Computed values

Formula & Functional & Remark & Result \\
\hline
P63/mmc Ru(10-10) on Cmc21 MoP2(010) & r2SCAN+rVV10 & - & work of separation 3.66 J/m²; shortest distance across 2.19 Å; contact potential -0.0187 eV \\
trigonal SnS2 (0001) on hexagonal GaN (0001)A & r2SCAN+rVV10 & - & work of separation 1.26 J/m²; shortest distance across 1.66 Å; interface dipole 0.423 eV \\
fcc Co (110) on cubic CuI (110) & r2SCAN+rVV10 & this method failed a lab check: work of separation & work of separation 1.54 J/m² \\
NaCl-type NdSb (100) on cubic CaO (100) & r2SCAN+rVV10 & this method failed a lab check: work of separation & work of separation 0.566 J/m² \\
α-Al (111) on rhombohedral ZnPdF6 (01-12) & r2SCAN+rVV10 & this method failed a lab check: work of separation & work of separation 4.83 J/m² \\
Fm-3m LiCl(100) on I-42d CuBSe2(110) & r2SCAN+rVV10 & - & work of separation 0.218 J/m²; shortest distance across 2.89 Å; interface dipole 0.124 eV \\
P42/mnm MgF2(110) on P-4m2 InGaSb2(100) [zincblende (110)] & r2SCAN+rVV10 & - & work of separation 0.616 J/m²; shortest distance across 2.37 Å; interface dipole 0.376 eV \\
cubic BaZrO3 (100) on cubic SrTiO3 (100) & r2SCAN+rVV10 & - & work of separation 1.73 J/m²; shortest distance across 1.93 Å; interface dipole -0.979 eV \\
B1 LiF (100) on cubic Ar (100), lattice match 2 & r2SCAN+rVV10 & - & work of separation 0.0853 J/m²; shortest distance across 3.59 Å; interface dipole -0.0211 eV \\
tetragonal HfSiS (001) on cubic BeSe (110) & r2SCAN+rVV10 & this method failed a lab check: work of separation & work of separation 0.539 J/m² \\
SnSe (100) (Pnma) on cubic CuI (110) & r2SCAN+rVV10 & - & work of separation 0.268 J/m²; shortest distance across 2.41 Å; interface dipole -0.683 eV \\
cubic NaF (100) on anti-Ruddlesden-Popper Na4OI2 (001) & r2SCAN+rVV10 & - & work of separation 0.225 J/m²; shortest distance across 2.58 Å; interface dipole -0.540 eV \\
rhombohedral PdCoO2 (01-15) on monoclinic Nb2Se (001) & r2SCAN+rVV10 & - & work of separation 2.57 J/m²; shortest distance across 2.08 Å; contact potential 0.548 eV \\
tetragonal SnO (001) on tetragonal BiOF (001) & r2SCAN+rVV10 & - & work of separation 0.356 J/m²; shortest distance across 3.76 Å; interface dipole -0.262 eV \\
hexagonal Sm (0001) on 4H SiC (0001)A & r2SCAN+rVV10 & this method failed a lab check: work of separation & work of separation 4.48 J/m² \\
body-centered cubic Mo (100) on orthorhombic IrGe (101) & r2SCAN+rVV10 & - & work of separation 4.33 J/m²; shortest distance across 2.49 Å; contact potential -0.893 eV \\
tetragonal SrWO4 (001) on sulvanite-type Cu3VSe4 (100) & r2SCAN+rVV10 & - & work of separation 0.475 J/m²; shortest distance across 2.02 Å; interface dipole -0.0736 eV \\
cubic KZnF3 (110) on β-SiB3 (110) & r2SCAN+rVV10 & - & work of separation 1.90 J/m²; shortest distance across 1.40 Å; interface dipole -0.645 eV \\
cubic NaBr (100) on monoclinic As2Te3 (100) & r2SCAN+rVV10 & - & work of separation 0.182 J/m²; shortest distance across 3.23 Å; interface dipole -0.0440 eV \\
γ-Ca2GeO4 (010) on orthorhombic Ca2SiO4 (010), lattice match 2 & r2SCAN+rVV10 & - & work of separation 2.67 J/m²; shortest distance across 2.30 Å; interface dipole 0.185 eV \\
face-centered cubic Au (110) on monoclinic BiScO3 (010) & r2SCAN+rVV10 & this method failed a lab check: work of separation & work of separation 1.04 J/m² \\
cubic LiI (100) on hexagonal CaAgP (10-10) & r2SCAN+rVV10 & - & work of separation 0.704 J/m²; shortest distance across 2.33 Å; interface dipole 0.225 eV \\
hexagonal NbN (10-10) on face-centered cubic Au (100) & r2SCAN+rVV10 & - & work of separation 1.75 J/m²; shortest distance across 2.23 Å; contact potential 0.531 eV \\
cubic TaN (100) on tetragonal CoPt (001) & r2SCAN+rVV10 & - & work of separation 3.53 J/m²; shortest distance across 2.60 Å; contact potential -1.37 eV \\
cubic ZnAl2O4 (110) on cubic Cu3NbSe4 (110) & r2SCAN+rVV10 & - & work of separation 1.18 J/m²; shortest distance across 2.05 Å; interface dipole 0.322 eV \\
cubic PbSe (100) on tetragonal RbN3 (001) & r2SCAN+rVV10 & - & work of separation 0.350 J/m²; shortest distance across 2.86 Å; interface dipole 0.275 eV \\
tetragonal MgF2 (101) on grossite CaAl4O7 (100) & r2SCAN+rVV10 & - & work of separation 0.940 J/m²; shortest distance across 1.85 Å; interface dipole 1.44 eV \\
cubic MgS (100) on rhombohedral Bi2GeTe4 (0001) & r2SCAN+rVV10 & - & work of separation 0.322 J/m²; shortest distance across 3.28 Å; interface dipole 0.101 eV \\
Fm-3m Ca(111) on Pm-3m ThRh3(111), fit 2 & r2SCAN+rVV10 & - & work of separation 2.54 J/m²; shortest distance across 2.75 Å; contact potential -0.693 eV \\
scheelite ZrGeO4 (001) on tetragonal Zr3GeO8 (001) & r2SCAN+rVV10 & - & work of separation 3.13 J/m²; shortest distance across 2.17 Å; interface dipole -0.120 eV \\
Fm-3m NaCl(100) on Cmcm CsCuO(010) & r2SCAN+rVV10 & - & work of separation 0.279 J/m²; shortest distance across 2.24 Å; interface dipole 1.73 eV \\
hexagonal C (0001) on tetragonal LaOCl (001) & r2SCAN+rVV10 & this method failed a lab check: work of separation & work of separation 0.263 J/m² \\